Calculated properties

Task: estimate the PBEsol result for Ca₃N₂OZn in P4/mmm.
Answer: C13 50.03 GPa, C33 235.8 GPa, C44 38.42 GPa, Poisson's ratio (Voigt–Reuss–Hill average) 0.257, vL (polycrystal) 6.813 km/s and shear sound speed (polycrystalline) 3.899 km/s